r2SCAN+rVV10 on rev-vdW-DF2 geometries predicts that single Hf atom on S-deficient freestanding monolayer 1H-NbS2, one S atom removed from the top surface (remark: this method missed its lab check; noisy, as this method makes the sheet falsely magnetic; a site away from the opening is lower) has an E_ads at the most favorable site, referenced to the isolated atom, positive for binding of 7.22 eV and an energy relative to an adatom on the pristine sheet at its deepest site of 0.31 eV.
ωB97M-V//ωB97X-D3(BJ) gives the gas-phase dissociative ionization e⁻ + AlH2(tBu) → AlH2 + tBu⁺ + 2 e⁻ (remark: not checked against measurements) a minimum energy thermochemically required for the reaction at 0 K of 9.59 eV.